Computed values

## diamond-cubic Ge (space group Fd-3m), Si on Ge's site next to interstitial H, at the measured lattice, charge 0, spin 1/2, about C3v symmetry
HSE results
remark: this charge is never the stable one; probably depends on the cell's size
sum of Ge atomic spin populations: 0.74 electrons
sum of H atomic spin populations: 0.09 electrons
sum of Si atomic spin populations: 0.16 electrons